compound; symmetry; system; method; remark; result
iridium vacancy on the (100) face of fcc iridium; -; unreconstructed surface; DFT-r2SCAN; this method missed its lab check on pure metals' adatoms; "energy barrier to migration 1.55 eV; activation energy of diffusion, formation plus migration 2.22 eV"
a free-standing (111) film of 3 cation layers cut from monoclinic (P21/c) HfO2; -; with 4 H2O taken up on each face per 49 Å² cell; r²SCAN+rVV10; "the same calculation in HSE06 missed its lab check; sensitive to the arrangement of H; the k-mesh can miss a band edge"; ionisation energy from the bulk band edge (mean of both faces) 6.28 eV
reaction Al(EtCp)(CH3)2* → Al(EtCp)(CH3)* + CH3* on Al/Ni-terminated NiAl(110); -; -; harmonic transition-state theory on RPBE//rev-vdW-DF2; the reactant is unbound in this method, so this means little; "base-10 logarithm of the forward reaction rate constant in s⁻¹ at 200 °C 13.0; base-10 logarithm of the forward reaction rate constant in s⁻¹ at 300 °C 13.1; base-10 logarithm of the forward reaction rate constant in s⁻¹ at 400 °C 13.1"
hexagonal MoIr₃; #194; -; r²SCAN + Boltzmann transport with electron-phonon scattering; this method missed its lab check; "ρ_ph along the a axis at 295 K 14.9 μΩ·cm; phonon-limited electrical resistivity along c at 295 K 14.3 μΩ·cm; phonon-limited ρ (295 K, from direction-averaged σ) 14.7 μΩ·cm; electron mean free path λ at 295 K, from the ρλ product and the phonon-limited resistivity 6.27 nm"
dissociation of TaClBr₂⁻ into TaBr₂ and Cl⁻ in the gas phase; -; -; ωB97M-V//ωB97X-D3(BJ); "not checked against measurements; a ground state's spin is unsure"; dissociation energy at 0 K 2.83 eV
pristine (111) facet of Cu; -; ordered monolayer of the phosphonic acid C8H19O3P (R-PO(OH)2 → RPO3H* + ½ H2, R = octyl), 4.55 molecules/nm², 1 per cell; rev-vdW-DF2; this kind of calculation missed its lab check; height of the monolayer's topmost atom above that of the uncoated surface, excluding hydrogen atoms 12.5 Å
aqueous [B(O2)(OH)3]²⁻; -; "tetrahedral, singlet, ligand bound by 1 O; ligand, in any protonation state: peroxide"; B3LYP-D4/C-PCM with no outer waters; -; largest harmonic wavenumber 3833 cm^-1
the reaction AlH(CH3)Br* → AlH(CH3)* + Br* on Al-terminated γ-TiAl(110); -; -; rev-vdW-DF2; this method puts whole depositions too far uphill; surface reaction energy ΔE, each adsorbate in its own cell 0.11 eV
gas-phase dissociative electron attachment e⁻ + AlMe2(NMe2) → AlMe2 + NMe2⁻; -; -; CCSD(T)//ωB97X-D3(BJ); not checked against measurements; reaction threshold energy from thermochemistry at 0 K 3.64 eV
the reaction AlCl3I* → AlCl2I* + Cl* on Al-terminated Al3Ta(110); -; -; rev-vdW-DF2; this method missed its lab check; transition-state energy relative to the adsorbed reactant 0.69 eV
β-Si3N4(0001) with 6.0 NH2 and 6.0 NH per nm²; -; band of the symmetric C-H stretch of CH2 bonded to C and Si (one mode per cell) at the reacting site after the step N-H* + Si(nPr)Cl3 → N-Si(nPr)Cl2* + HCl, 1.5 nm² cell; r²SCAN+rVV10; "not checked against measurements; the product may have lower forms"; infrared intensity per cell for polarization perpendicular to the surface 0.1 km/mol
amorphous indium gallium zinc oxide with an atomic ratio of In:Ga:Zn = 4:2:3; -; random O atom, no defects; LAK with a full core hole on r²SCAN geometries; "such values missed their lab check; a learned potential made the glass"; "photon energy at which the O K-edge cross-section first reaches 0.25 Mb, averaged over the 3 sites bonded to 3 In and 1 Zn (1 eV broadening, calibrated to the measured ZnO peak) 531.53 eV; photon energy at which the O K-edge cross-section first reaches 0.25 Mb, averaged over the 4 sites bonded to 1 In and 2 Ga (1 eV broadening, calibrated to the measured ZnO peak) 532.31 eV; mean O K-edge absorption onset over the 6 sites bonded to 1 In, 1 Ga and 1 Zn (cross-section threshold 0.25 Mb, 1 eV broadening, calibrated to the measured ZnO peak) 531.73 eV; intensity-weighted mean energy of O K-edge absorption in the 528–548 eV range, averaged over 32 sites, with spectra broadened by 1 eV and calibrated to the measured peak of ZnO 538.49 eV; centre of gravity of the oxygen K-edge X-ray absorption from 528 to 548 eV, with 1 eV broadening and the energy scale set by the measured ZnO peak, smallest of 32 site values 538.03 eV; O K-edge XANES centroid energy (max. of 32 sites, range 528–548 eV, broadening 1 eV, calibrated to the expt. ZnO peak) 538.98 eV"
monoclinic (P21/c) ZrO2 with Y on 6.25% of the cation sites and compensating vacancies on 1.56% of the O sites; -; clamped to the polar phase's (001) plane at -2% biaxial strain, in its own lowest orientation, one quasi-random Zr30Y2O63 cell; DFT-PBEsol; not checked against measurements; "short lattice constant of the pseudocubic cell 4.964 Å; length of the middle pseudocubic axis 5.160 Å; longest pseudocubic lattice constant 5.402 Å"
amorphous indium gallium zinc oxide with an atomic ratio of In:Ga:Zn = 10:1:1; -; "O atom (bonded to 4 In; 2.73 Å from the defect) at interstitial H (charge -1; as H on metal; nearest metals In at 2.0 Å, In at 2.0 Å, In at 2.5 Å, In at 3.0 Å and Zn at 3.1 Å)"; DFT-r2SCAN; "not checked against measurements; a learned potential made the glass; usually not the lowest form at this charge; without the cell's charged background, about 0.2 eV higher per unit of positive charge; with the core hole its sign may differ"; "O 1s XPS binding energy shift (initial-state approximation) referenced to the mean of all O sites in the defect-free film -0.43 eV; initial-state ΔBE(O 1s) vs. the same atom without the defect -0.03 eV"
bond scission in a free BCl₂(O₂CH) molecule to form BCl₂ and O₂CH; -; -; ωB97M-V//ωB97X-D3(BJ); not checked against measurements; bond dissociation energy D_0 5.71 eV
N overlayer of adatoms on Si-terminated NbSi₂(10-12); -; surface cell area 1.53 nm²; rev-vdW-DF2; "not checked against measurements; the surface itself rearranges; lies above a mixture of thinner and denser layers in rev-vdW-DF2"; "mean energy of formation per adsorbate from N₂(g) at 7.8 per nm² -0.91 eV; mean energy of formation per adsorbate from N₂(g) at 9.8 per nm² -0.86 eV"
Si(001)-(2×1) surface covered with adsorbed hydrogen; -; band of the Si-H stretch of SiH bonded to three Si (one mode per cell) at the reacting site after the step BH3(g) + H* → BH2* + H2(g) (at a surface Ge atom next to Si), cell area 2.4 nm²; DFT-PBEsol; the product may have lower forms; bond length averaged over the stretching bonds 1.501 Å
perovskite SrHfO₃ with 2 Ta substituting for Hf and 1 Sr vacancy per 8 formula units; -; lowest-energy configuration found, zero stress, space group P1; r²SCAN+rVV10; not checked against measurements; "relative contribution of O orbitals to the VB edge 0.96; tantalum character of the conduction-band-edge states 0.45; hafnium character of the conduction-band-edge states 0.39; oxygen character of the conduction-band-edge states 0.08; strontium character of the conduction-band-edge states 0.07"
F dopant at the O site of amorphous Ga-Zn-O with cation ratio Ga:Zn = 2:1; -; on a threefold O site with Ga neighbors at 1.84, 1.86 and 1.89 Å in the pristine host, Fermi energy at the conduction band edge, with respect to ½F₂ and ½O₂; DD-PBE0; "a learned potential made the glass; not checked against measurements; one site in one model"; defect formation energy, q = +1 1.23 eV
bare α-Al2O3(0001); -; O atom (bonded to Mo, and to Al of the surface) of intact adsorbed MoOCl4, coverage 0.73 per nm²; r²SCAN+rVV10; "partly dissociated, with a bond stretched by over 18%; a bond of the surface opens"; "d(O–Mo) 1.72 Å; length of the O-Al bond to the substrate 1.93 Å; height h above the top non-H atom of the adsorbate-free slab 2.1 Å"
orthorhombic zirconium disilicide; #63; Si-site Cu (CuSi), Si 4c site with nearest-neighbor Si at 2.60 Å; PBEsol + defect scattering theory; not checked against measurements; direction-averaged residual resistivity per atomic percent in the dilute limit 19.1 μΩ cm per at.%
bare ruthenium(0001) versus amorphous SiO₂, OH coverage 4.1 nm⁻²; -; "initial uptake of triethylaluminium after the inhibitor aniline (100 Pa; a full layer wherever it stays), under 10 Pa of precursor"; transition-state theory on rev-vdW-DF2//r²SCAN+rVV10 (no better than guessing on published processes); "this method missed its lab check on sticking probabilities; first steps on ideal surfaces, not a film's selectivity; one patch of a glass that a learned potential made; the slab has a lower form; this approach missed its lab check on selectivity; uptake on Ru(0001) is rough"; "log10 of the relative uptake rate on Ru(0001) versus SiO₂ at 150 °C 0.0; log10 of the relative uptake rate on Ru(0001) versus SiO₂ at 250 °C 0.0"
(100)-(2×1) Si₀.₅Ge₀.₅ with one Cl on each dimer atom; -; "etch step (*Si)GeCl3 + HCl(g) → *SiH + GeCl4(g) (HCl breaking the last Ge-Si back bond; once the site has reacted with 2 Cl2), site with one Ge atom initially bonded to three Cl (2.17, 2.17, 2.17 Å) and one Si (2.52 Å), 1.22 nm² surface cell"; rev-vdW-DF2//r²SCAN+rVV10; "not checked against measurements; includes the strain of a crowded layer; one random arrangement of the alloy"; "adsorption energy before reaction (negative if bound) -0.20 eV; reaction energy from the separated reactants to the separated products -1.68 eV; reaction energy to the adsorbed products, referenced to the separated reactants, excluding desorption -1.96 eV; desorption energy of the product molecule 0.29 eV"
bulk AlF3; R-3c; etch reaction AlF3(s) + 2 CH4(g) → AlF(CH3)2(g) + 2 HF(g); ωB97M-V//r²SCAN+rVV10; only r2SCAN+rVV10 has a lab check's verdict; overall reaction energy per atom removed 6.92 eV
amorphous indium gallium zinc oxide with an atomic ratio of In:Ga:Zn = 1:1:4; -; "O atom (neighbours Zn at 1.93 Å (which has 3 O), Zn at 1.94 Å (4 O), Zn at 1.98 Å (4 O), Zn at 2.00 Å (5 O); H at 2.22 Å; 2.22 Å from the defect) at an O vacancy holding two H (charge +1; as two H on metals; the missing O was bonded to 1 In and 3 Zn; nearest metals Zn at 1.8 Å, Zn at 1.9 Å, Zn at 2.1 Å, In at 2.6 Å and Ga at 3.2 Å)"; HSE06 on r²SCAN geometries; "a learned potential made the glass; this form is never the stable one in HSE06"; "s-orbital spin population in the atom's PAW sphere 0.006 electrons; l = 1 projected spin population in the atom's PAW augmentation sphere 0.152 electrons"
beta-gallium sesquioxide; -; Ga-site Gd (GdGa), 4i Wyckoff site, 6 O neighbours, mean distance 2.00 Å, chemical potentials set to the elemental phases; rev-vdW-DF2 with HSE06 band edges; "the guest's 4f shell is frozen; not checked against measurements"; "defect formation energy with E_F halfway between the VBM and CBM -2.70 eV; most stable charge state with the Fermi level at midgap 0.00 e"
underdense amorphous InGaZnO₄ of density 5.53 g/cm³; -; "Zn atom (neighbours O at 1.87, 1.91, 2.09 and 2.35 Å; H at 1.82 Å; nearest metal Ga at 3.08 Å; 1.82 Å from the defect) at interstitial H (charge 0; as H on metal; nearest metals Zn at 1.8 Å, Zn at 1.8 Å, Zn at 3.4 Å, Zn at 3.4 Å and Ga at 3.5 Å)"; DFT-r2SCAN; "a learned potential made the glass; the isotropic part lacks core polarization; this form is never the stable one in HSE06"; "⁶⁷Zn isotropic hyperfine parameter A_iso -52.4 MHz; ⁶⁷Zn HFC tensor principal value of least magnitude -36.0 MHz; intermediate-magnitude principal component of the zinc-67 hyperfine interaction -53.0 MHz; largest-magnitude principal value of the ⁶⁷Zn hyperfine tensor -68.1 MHz"
fully oxygen-covered TiN(111), with the O adatoms extending the N sublattice and a third of them carrying H; -; "Mo atom (in C8H27MoN4; bonded to 4 N, and to O of the surface) of reacted Mo(NMe2)4 (turned into C8H27MoN4 (with H3 from the slab, on O)), surface concentration Γ = 1.08 nm⁻²"; r²SCAN ΔSCF on r²SCAN+rVV10 geometries; "not checked against measurements; an idealized termination; other products may be lower; less sure for a transition metal in a compound"; "core-level Mo 3d5/2 binding-energy shift (relative to Mo bonded to 4 N in gaseous Mo(NMe2)4, after adding the adsorbate-free surface's work function) -2.31 eV; initial-state part of the Mo 3d5/2 shift (relative to Mo bonded to 4 N in gaseous Mo(NMe2)4, after adding the adsorbate-free surface's work function) 0.99 eV; final-state (screening) part of the Mo 3d5/2 shift (relative to Mo bonded to 4 N in gaseous Mo(NMe2)4, after adding the adsorbate-free surface's work function) -3.30 eV"
wurtzite AlN with Zr on 6.25% of the cation sites and compensating vacancies on 2.08% of the cation sites; -; (0001) film at +3% biaxial strain, one quasi-random Al44Zr3N48 cell; r²SCAN+rVV10; not checked against measurements; piezoelectrically stiffened longitudinal sound velocity along the c axis 9.51 km/s
gas-phase reaction e + ReO₂H → ReO₂ + H⁺ + 2e; -; -; r²SCAN-D4//ωB97X-D3(BJ); "not checked against measurements; a ground state's spin is unsure"; reaction threshold energy from thermochemistry at 0 K 16.89 eV
α-cristobalite SiO2(101) with 4.9 single silanols per nm²; -; etch step (*O)3Si(SH) + HF(g) + H2O(g) → (*O)2SiF(SH) + *OH + H2O(g) (HF breaking the Si-O back bond, with H2O as the proton's relay), 1.63 nm² cell; rev-vdW-DF2//r²SCAN+rVV10; "not checked against measurements; a better way to the gas may need less"; desorption energy E_des of the volatile product 0.50 eV
the gas-phase dissociative electron attachment e⁻ + SnMe3 → SnMe2 + CH3⁻; -; -; ωB97M-V//ωB97X-D3(BJ); not checked against measurements; reaction threshold energy from thermochemistry at 0 K 1.61 eV